Computed values

cubic PdCs2I6 (space group Fm-3m); HSE06 + spin-orbit coupling; undoped Seebeck coefficient at 300 K: -450 μV/K; undoped Seebeck coefficient at 600 K: -233 μV/K; undoped Seebeck coefficient at 900 K: -161 μV/K
tetragonal AuNa3O2 (space group P42/mnm); r2SCAN + spin-orbit coupling (remark: The holes are so heavy that they may hop rather than move in bands, which the calculation assumes); undoped Seebeck coefficient at 900 K: -1096 μV/K